A nearest-neighbor Sc_Mg–V_O pair in MgO in Fm-3m (charge 0, spin 1/2, about C2v symmetry, nucleus: Mg with 5 O at 2.07 to 2.13 Å, 2.94 Å from the atom with the most spin, mean of 2 alike) was studied in DD-PBE0 on HSE06 geometries, where its ²⁵Mg NQCC equals -0.90 MHz and its Voronoi spin population of the atom equals 0.009 electrons.